DFT results

Task: estimate the HSE06 hybrid DFT result for Ti3B2O (C2/c) (remark: doubtful: it includes the strain energy of another functional's geometry).
Answer: formation energy -1.3 eV per atom

Task: estimate the TM result for C$_6$H$_{18}$B$_3$Cl$_6$N$_3$Pb$_3$ (R3c) (remark: doubtful: it includes the strain energy of another functional's geometry).
Answer: formation energy -0.4 eV per atom

Q: What does r2SCAN meta-GGA give for ordered SrS$_{0.25}$Se$_{0.75}$ (P4/mmm)?
A: The formation energy is -2.4 eV per atom.

Q: What does HSE06 hybrid DFT give for CuHg2AlSe4 (I-42m) (remark: doubtful: it includes the strain energy of another functional's geometry)?
A: The formation energy is -0.5 eV per atom.

Q: What does MS-PBEl give for Zr$_5$Cu$_3$ (P4/mmm)?
A: The formation energy is -0.1 eV per atom.

Q: What does DFT-LDA give for Cs$_2$Se$_5$ (C2/m)?
A: The formation energy is -0.6 eV per atom.

Task: estimate the AM05 result for NbZr$_2$C$_2$ (Immm) (remark: doubtful: it includes the strain energy of another functional's geometry).
Answer: formation energy -0.7 eV per atom

Q: What does DFT-LDA give for Zn$_2$CrSe$_4$ (P$\bar{4}$2m) (remark: doubtful: it includes the strain energy of another functional's geometry)?
A: The formation energy is -0.3 eV per atom.

Task: estimate the PET-MAD-S 1.6 (machine-learned potential) result for Pd$_4$Au$_5$ (C2/m).
Answer: formation energy -0.1 eV per atom

Q: What does PET-OMAD-S (machine-learned potential) give for Cd$_2$Sn$_2$HgTe$_5$ (P$\bar{1}$) (P-1 order with 56% unlike pairs)?
A: The formation energy is -0.2 eV per atom.

Q: What does r2SCAN+D3(BJ) give for Zr$_2$SnSSe$_5$ (Cm)?
A: The formation energy is -1.2 eV per atom.

Task: estimate the RPA@r2SCAN result for LiZrRhPb (F$\bar{4}$3m).
Answer: formation energy -0.6 eV per atom

Task: estimate the SevenNet-l3i5 (machine-learned potential) result for AuPbTeF (P4/nmm).
Answer: formation energy -0.9 eV per atom

Task: estimate the DFT (PBEsol) result for SbGaCl$_6$ (R$\bar{3}$).
Answer: formation energy -1.0 eV per atom

Task: estimate the OFR2 result for TaWN (P4/nmm).
Answer: formation energy -0.9 eV per atom

Task: estimate the r2SCAN meta-GGA result for FeCo4Ga3 (P4/mmm) (remark: doubtful: it includes the strain energy of another functional's geometry).
Answer: formation energy -0.2 eV per atom

Q: What does r2SCAN+rVV10 give for HfTiMo2Si4 (Pmm2) (remark: doubtful: it includes the strain energy of another functional's geometry)?
A: The formation energy is -0.3 eV per atom.

Q: What does rVV10 give for C18H10Cl2N2O4 (P21/c)?
A: The formation energy is -0.3 eV per atom.

Task: estimate the r2SCAN meta-GGA result for YB$_2$C (Pmma).
Answer: formation energy -0.6 eV per atom

Task: estimate the HSE06 hybrid DFT result for AuSi$_2$ (I4/mmm) (remark: doubtful: it includes the strain energy of another functional's geometry).
Answer: formation energy 0.6 eV per atom

Task: estimate the r2SCAN meta-GGA result for V2Se3 (R-3c).
Answer: formation energy -0.8 eV per atom

Task: estimate the HSE06 hybrid DFT result for ZnAl$_4$As$_4$Se (R3m).
Answer: formation energy -0.7 eV per atom

Task: estimate the HSE06 hybrid DFT result for MgBeZn$_2$Te$_4$ (P3m1).
Answer: formation energy -0.6 eV per atom

Task: estimate the vdW-DF3-opt1 result for Sc$_2$Ti$_3$N$_4$ (P$\bar{3}$m1).
Answer: formation energy -1.9 eV per atom